DFT results

compound & space group & case & method & remark & result \\
\hline
an adlayer of atomic Mo on Si-terminated Mo3Si(110) & - & 1.35 nm² cell & rev-vdW-DF2 & lies above a mixture of thinner and denser layers in rev-vdW-DF2 & work function at an adsorbate density of 10.3 nm⁻² 4.13 eV; q_Bader per adsorbate (average, 10.3 nm⁻²) 0.06 e; work function at an adsorbate density of 11.8 nm⁻² 4.40 eV; q_Bader per adsorbate (average, 11.8 nm⁻²) 0.05 e; work function at an adsorbate density of 13.3 nm⁻² 4.52 eV; q_Bader per adsorbate (average, 13.3 nm⁻²) 0.04 e \\
the gas-phase dissociative electron attachment e⁻ + HfCl2(NH3) → HfCl(NH3)⁻ + Cl & - & - & PBE0-D3(BJ)//ωB97X-D3(BJ) & not checked against measurements; a ground state's spin is unsure & thermodynamic threshold (T = 0 K) 4.71 eV \\
amorphous In-Zn oxide (In:Zn = 1:3) & - & O atom (bonded to 1 In and 3 Zn; 2.91 Å from the defect) at an O vacancy holding two H (charge +2; as one H on metal and a hydroxyl; the missing O was bonded to 1 In and 3 Zn; nearest metals Zn at 1.9 Å, Zn at 1.9 Å, In at 2.4 Å, Zn at 2.5 Å and Zn at 3.0 Å) & HSE06 on r2SCAN geometries & such values missed their lab check; a learned potential made the glass & NQCC C_Q for ¹⁷O -1.33 MHz \\
TiN(001)/monoclinic HfO2(010)/TiN(001) capacitor with excess oxygen (3.7 atoms/nm²) & - & Hf atom (bonded to 6 O at 2.06 to 2.19 Å; 2.6 Å from the defect's centre; 2.9 Å into the monoclinic HfO2(010) from the electrode's outer plane) at interstitial H (2.2 Å into the monoclinic HfO2(010) from the electrode's outer plane) in a stack & LAK ΔSCF on r2SCAN geometries & atoms' shifts narrowly missed their lab check; one small model of the interface; a final state screened by an electron from the metal, up to 1 eV under the poorly screened one; the shift's zero is unsure by a few tenths of an eV; the frozen core made Hf's shifts 21% too large in test molecules & BE(Hf 4f) − mean BE(Hf 4f in defect-free monoclinic HfO2(010), 3–5.5 Å from the metal) 0.22 eV \\
a single Cu adatom on two layers of pseudomorphic W on Ta(110) & - & - & r2SCAN+rVV10 & the added element's arrangement is assumed & distance to the closest W atom at the energetically most favorable site 2.49 Å; height h at the preferred adsorption site, above the top atom of the clean surface 1.76 Å; net atomic charge from Bader analysis at the most stable site -0.29 e; abs(ms) of the adatom from Hirshfeld partitioning, lowest-energy adsorption site 0.00 μ_B \\
SiCl3CH3(ads) → SiCl2CH3(ads) + Cl(ads) on Si-terminated PtSi(011) (axes b < a < c) & - & - & harmonic transition-state theory on RPBE//rev-vdW-DF2 & - & log10 of the site-normalized backward rate constant in s⁻¹ at unit coverages, 300 °C -5.6; log10 of the reactive uptake coefficient per gas-surface collision at T = 300 °C -13.6 \\
non-crystalline Al2O3 with 7.2 surface OH groups per square nanometer & - & reaction [C2H5O]* + Mo(NtBu)2(NMe2)2 → NMe2* + [C2H5O]Mo(NtBu)2(NMe2) (Mo(NtBu)2(NMe2)2 = bis(tert-butylimido)bis(dimethylamido)molybdenum) at a full inhibitor layer of ethanol (bound by EtOH + OH* → C2H5O* + H2O; 5.4 per nm²), less one molecule per cell,, 1.11 nm² slab cell, gas phase at 10 Pa & transition-state theory on ωB97M-V//r2SCAN+rVV10 & not checked against measurements; crowded by its periodic images; from a constrained structure, not a true saddle; one patch of a glass that a learned potential made; the constraint may raise the top; the slab has a lower form; with estimated vibrations & Arrhenius Ea of the reaction from the adsorbed state at 250 °C 1.74 eV; log10 of the first-order rate constant for reaction of the adsorbed species, in s⁻¹, at 250 °C -8.7 \\
cobalt monosilicide & P213, no. 198 & - & PBEsol on rescaled r2SCAN geometries & not checked against measurements & bulk ballistic conductance per unit area along [110] at room temperature 0.0761 ×10¹⁵ S/m² \\
GaP & F-43m & intrinsic stacking fault on (111) & HSE06 on r2SCAN geometries & - & change in electron potential energy across the fault in the direction of the cation face 0.000 eV \\
gas-phase dissociative ionization e⁻ + TiCl2(OtBu) → TiCl(OtBu)⁺ + Cl + 2 e⁻ & - & - & ωB97M-V//ωB97X-D3(BJ) & not checked against measurements & thermodynamic threshold (T = 0 K) 11.65 eV \\
Si(111), with one CH3 on each top Si atom & - & etch step (*Si)3Si(CH3) + HF(g) → (*Si)3SiF + CH4(g) (HF replacing CH3), 1.15 nm² cell & transition-state theory on HSE06-D3(BJ)//r2SCAN+rVV10 with a ωB97M-V cluster correction & r2SCAN+rVV10 missed its lab check on barriers & log10 of the elementary-step rate per free surface site in s⁻¹ from the gas at p = 1 Torr and T = 25 °C -30.3; log10 of the elementary-step rate per free surface site in s⁻¹ from the gas at p = 1 Torr and T = 250 °C -16.0; log10 of the elementary-step rate per free surface site in s⁻¹ from the gas at p = 1 Torr and T = 600 °C -8.3 \\
Hf_Al in Al3Ta(110) (Al-terminated, top-plane site) & - & - & rev-vdW-DF2 & - & Hf height above the topmost atoms of the clean surface 0.32 Å; shift of Hf from its lattice site 0.32 Å; nearest Hf–Al separation 2.79 Å; nearest Hf–Ta separation 2.95 Å; q_Bader(Hf) 0.59 e; max. host atom displacement 0.08 Å \\